* Ga vacancy near the interface of Al2O3 on GaN(0001), depth 6.1 Å in GaN, interface 1 = Ga-polar (0001) GaN meeting Al2O3, 4 N nearest neighbours: HSE06 hybrid DFT (remark: one site in one model; the defect moves or rebonds away from this site) net spin moment (charge state +3) 0.00 μB, shortest distance across the vacancy, N-N (charge state +3) 1.26 Å
* reaction C2* → 2 C* on Ru(0001) precovered with 11.8 F per nm², periodic surface cell of 1.02 square nanometres: optB88-vdW//rev-vdW-DF2 (remark: the same calculation in rev-vdW-DF2 missed its lab check on clean surfaces' barriers; the layer rearranges into a higher form than its reference, and a lower one may exist; the barrier may be too high, as the path starts above the reactants' lowest state) activation barrier from the adsorbed reactant 1.88 eV
* unsupported 8-cation-layer Hf0.5Zr0.5O2 (100) slab cleaved from the tetragonal P42/nmc phase, indices based on a 3.6 × 3.6 × 5.2 Å unit cell, layered Hf/Zr ordering, 2 adsorbed H2O per face, 37 Å² surface cell: r2SCAN+rVV10 (remark: this method missed its lab check) surface energy (mean of both faces, relative to the crystal and free H2O at 0 K) 0.27 J/m2
* Si(100)(2×1) with 0.5 ML NH2 and 0.5 ML H paired on each dimer, with NH2 confined to one side of the row, O atom (in C2H4O2; bonded to C, and to Si of the surface) of reacted acetic acid (inserted into a surface Si-Si bond), adsorbed at an areal density of 0.85/nm²: r2SCAN ΔSCF on r2SCAN+rVV10 geometries (remark: other products may be lower) core-level O 1s binding energy (from the vacuum level of the adsorbate-free surface, calibrated to one measured line) 535.83 eV
* am-InGaZnO4, O atom (bonded to 2 In, 1 Ga and 1 Zn; 3.91 Å from the defect) at an O vacancy holding one H (charge -1; as H on metal; the missing O was bonded to 1 In, 1 Ga and 1 Zn; nearest metals In at 1.8 Å, Zn at 1.9 Å, Ga at 2.1 Å, In at 2.7 Å and In at 3.5 Å): LAK on r2SCAN geometries (remark: such values missed their lab check; a learned potential made the glass; it may ionize in a larger cell; metals trap two of the electrons, and in HSE06 such forms are almost never as stable as charge +1) quadrupole coupling C_Q of ¹⁷O -2.15 MHz
* the reaction BHCl2* → BCl2* + H* on Cu(111): harmonic transition-state theory on RPBE//rev-vdW-DF2 log10 of the backward rate constant in s⁻¹ (300 °C, per site at unit coverages) 10.3, log10 of the reaction probability per collision from the gas (300 °C) -9.4
* TiSi2(001) (Strukturbericht C54, clean surface), C atom (in C3H9Si; bonded to 3 H and Si, and to Ti of the surface) of reacted SiMe3Cl (split into C3H9Si (on Si and Ti) and Cl (on Ti)), adsorbed at an areal density of 0.64/nm²: r2SCAN ΔSCF on r2SCAN+rVV10 geometries (remark: not checked against measurements; the thin slab distorts; the surface is metastable, as it has a lower form; other products may be lower) core-level C 1s binding-energy shift (relative to C bonded to 3 H and Si in gaseous SiMe3Cl, after adding the adsorbate-free surface's work function) -1.80 eV, initial-state part of the C 1s shift (relative to C bonded to 3 H and Si in gaseous SiMe3Cl, after adding the adsorbate-free surface's work function) 0.66 eV, final-state (screening) part of the C 1s shift (relative to C bonded to 3 H and Si in gaseous SiMe3Cl, after adding the adsorbate-free surface's work function) -2.46 eV
* near-interface Si_C defect in SiO2/4H-SiC(11-20), 0.3 Å into the 4H-SiC from interface 2, at a site bonded to 1 O + 3 Si: HSE06 hybrid DFT (remark: one site in one model) net spin moment (charge state 0) 0.00 μB, length of the Si atom's shortest bond, to O (charge state 0) 1.662 Å, intrinsic atomic orbital (IAO) charge of the Si atom (charge state 0) 0.40 e
* Ge-doped, O-deficient polar orthorhombic Pca2_1 ZrO2 with Ge on 6.25% of cation sites and uncompensated vacancies on 1.56% of O sites, cell and ions relaxed to zero stress, single Zr30Ge2O63 SQS cell, single-domain state, 1 along the long axis, 3 along P measured from the fluorite phase: DFT-LDA (remark: not checked against measurements) piezoelectric constant d33 -3.9 pm/V, piezoelectric constant d31 -0.7 pm/V, piezoelectric constant d32 -3.1 pm/V, piezoelectric constant d15 -7.0 pm/V, piezoelectric constant d24 12.8 pm/V, piezoelectric constant d33,f of a clamped film (along c) -5.25 pm/V
* wurtzite beryllium oxide, As_O center: r2SCAN meta-GGA Bader charge of the As atom (defect charge +5) 1.77 e, Bader charge of the As atom (defect charge +3) 0.40 e, Bader charge of the As atom (defect charge +2) -0.21 e, Bader charge of the As atom (defect charge +1) -0.89 e, Bader charge of the As atom (defect charge 0) -1.57 e, Bader charge of the As atom (defect charge -1) -2.25 e
* gas-phase dissociation SiF3(OiPr)⁺ → SiF2(OiPr)⁺ + F: ωB97M-V//ωB97X-D3(BJ) (remark: not checked against measurements) dissociation energy at 0 K 4.11 eV
* a-Al2O3 between two TiN(001) contacts (5.2 extra O/nm²), mean line of the regular Al atoms 3 to 5.5 Å from the metal in the amorphous Al2O3 in a stack: PBEsol on r2SCAN geometries (remark: one small model of the interface; the stack has a lower, rebuilt form; the frozen core made Al's shifts 12% off in test molecules) standard deviation over atoms of the initial-state Al 2p shift 0.33 eV
* RP-type layered perovskite Sr5Ti4O13, (001) film at +2% biaxial strain, space group Cmc21, the ideal Ruddlesden-Popper cell's axes a ≤ b, single domain at 0 K and fixed strain: GGA-PBEsol (remark: the same calculation in r2SCAN+rVV10 missed its lab check; the cell is polar, so this may be a frozen ferroelectric's response) mean static permittivity 62.7, static permittivity normal to the film 36.3, static permittivity along a 75.9, static permittivity along b 75.9, static permittivity along c 36.3
* zirconium nitride (#225), randomly distributed substitutional C on N sites, 24% of N sites, equivalent to 12.0 per 100 total lattice sites: r2SCAN on PBEsol geometries density of states at the Fermi level 0.28 states/(eV atom)
* ligand-exchange pathway from PtCl2(CO)2 + Zn(C2H5)2 to Pt(C2H5)Cl(CO)2 + Zn(C2H5)Cl in the gas phase: ωB97M-V//ωB97X-D3(BJ) Eckart tunneling factor at the highest transition state (100 °C) 1, Eckart tunneling factor at the highest transition state (200 °C) 1, Eckart tunneling factor at the highest transition state (300 °C) 1, Eckart tunneling factor at the highest transition state (400 °C) 1
* otherwise clean (11-20)-oriented GaN surface, reaction H2(g) + C2H5* → H* + C2H6(g) (exchange with a surface group; the molecule's H atom bonds to the surface group's C atom, and the rest of the molecule stays on the surface) at a surface Ga atom, neighbouring N site occupied by H, cell area 1.14 nm²: RPBE//r2SCAN+rVV10 (remark: not checked against measurements) adsorption energy before reaction (negative if bound) 0.06 eV, reaction energy (from the separated reactants to the separated products) -0.47 eV, reaction energy (from the separated reactants to the adsorbed products, before desorption) -0.24 eV, desorption energy of the gaseous product -0.22 eV
* interstitial F at the coincidence interface of Si-terminated CoSi2(111) with two sheets of graphene, one solute in every 1.10 nm², 3:7 surface cells coincident, 10.9° twist, graphene lattice strained by 0.1% and 0.1%: RPBE+D4 (remark: not checked against measurements; an idealized interface, with no sites tried inside the graphene) segregation energy from an interstitial site in bulk CoSi2 (negative if bound) (most stable site) -4.29 eV
* Cu2O(100) with 5.6 bridging OH per nm² (a model of copper's native oxide), reaction O-H* + Mo(NtBu)2(NMe2)2 → O-Mo(NtBu)(NHtBu)(NMe2)2* (Mo(NtBu)2(NMe2)2 = bis(tert-butylimido)bis(dimethylamido)molybdenum), 1.43 nm² cell, gas at 10 Pa: transition-state theory on r2SCAN+rVV10 (remark: this method missed its lab check on sticking probabilities; a higher saddle may lie on the way; an unconfirmed saddle; from a constrained structure, not a true saddle; the product can fall back, so it assumes a further step that takes 1 s; with estimated vibrations) log10 of the net rate per site in s⁻¹, ignoring competing reactions (150 °C) 0.7, log10 of the net rate per site in s⁻¹, ignoring competing reactions (250 °C) -3.1, log10 of the net rate per site in s⁻¹, ignoring competing reactions (350 °C) -5.7, log10 of the net rate per site in s⁻¹, ignoring competing reactions (450 °C) -7.6
* unsupported 6-cation-layer ZrO2 (001) slab cleaved from the tetragonal P42/nmc phase, 3.6 × 3.6 × 5.2 Å cell setting, -1.5% equibiaxial strain, adsorbate-free: r2SCAN+rVV10 (remark: not checked against measurements; the k-mesh can miss a band edge) electron affinity (from the bulk band edge, mean of both faces) 3.45 eV
* freestanding rutile-type SnO2 (P42/mnm) nanosheet with (101) faces and a thickness of 6 cation layers, biaxial strain ε = +2%, bare surfaces: r2SCAN+rVV10 (remark: not checked against measurements; the k-mesh can miss a band edge) ionisation energy (mean of both faces) 7.42 eV, electron affinity (mean of both faces) 6.33 eV, computed band gap (counting any surface states) 1.09 eV
* Si–C bond cleavage by aqueous HF2⁻ in the low-k organosilicate cluster model Si(OSiH3)2(OH)-CH3, 3 additional explicit water molecules, 1 M etchant, associative mechanism: ωB97M-V/SMD//B3LYP-D4 (remark: this method missed its lab check) electronic energy of the reactant complex relative to the separated reactants -42.6 kJ/mol, electronic energy of the first transition state relative to the separated reactants (Si-F forms and H transfer) 19.6 kJ/mol, electronic energy of the intermediate relative to the separated reactants (adduct) -25.1 kJ/mol, electronic energy of the second transition state relative to the separated reactants (Si-C breaks and H transfer) 100.7 kJ/mol, electronic energy of the product complex relative to the separated reactants -133.0 kJ/mol
* LuRhSn (P-62m), r2SCAN structure: r2SCAN meta-GGA ballistic conductance per area (across the (0001) plane) 0.483 ×10¹⁵ S/m², ballistic conductance per area (across the (10-10) plane) 0.350 ×10¹⁵ S/m², ballistic conductance per area (across the (11-20) plane) 0.353 ×10¹⁵ S/m², ballistic conductance per area (across the (10-11) plane) 0.475 ×10¹⁵ S/m²
* ferroelectric LiNbO3 (R3c), interstitial As: DD-RSH-CAM (remark: the guest may have taken a host atom's site) distance from the As atom to its nearest neighbour, O (charge +5) 1.80 Å, distance from the As atom to its nearest neighbour, O (charge +3) 1.81 Å, distance from the As atom to its nearest neighbour, O (charge +2) 1.81 Å
* α-AlF3(01-12) with an added AlF3 monomer, reaction Al(CH3)2* + F* → AlF(CH3)2(g) at the added Al atom (originally bonded to 5 F), in-plane supercell area: 1.92 nm2: rev-vdW-DF2//r2SCAN+rVV10 (remark: not checked against measurements) desorption energy of the etch product 2.54 eV